{"compound": "unsupported (001) nanosheet comprising 6 cationic layers of t-Hf₀.₅Zr₀.₅O₂ (P42/nmc)", "system": "indexed on a 3.6 × 3.6 × 5.2 Å cell, Hf and Zr in alternate planes, with 2 NH3 taken up on each face per 26 Å² cell", "method": "HSE06 on r²SCAN+rVV10 geometries", "remark": "not checked against measurements; it may have no barrier to the lower form; sensitive to the arrangement of H; only metastable", "magnitude of the vacuum potential step across the slab [eV]": 0.00, "ionisation potential shift relative to the clean slab (measured from the bulk valence band maximum, averaged over the two faces) [eV]": -3.62}
{"compound": "M-phase (P21/c) ZrO₂ (1̄11) film with 5 layers of metal ions and vacuum on both sides", "system": "with 3 NH3 taken up on each face per 44 Å² cell", "method": "PBEsol on r²SCAN+rVV10 geometries", "remark": "not checked against measurements; sensitive to the arrangement of H", "magnitude of the vacuum potential step across the slab [eV]": 0.00}
{"compound": "M-phase (P21/c) HfO₂ (100) film with 6 layers of metal ions and vacuum on both sides", "system": "with 1 × (O replaced by NH) on each face per 27 Å² cell", "method": "r²SCAN+rVV10", "remark": "not checked against measurements; sensitive to the arrangement of H", "magnitude of the vacuum potential step across the slab [eV]": 0.00, "ionisation potential shift relative to the clean slab (measured from the bulk valence band maximum, averaged over the two faces) [eV]": -1.59}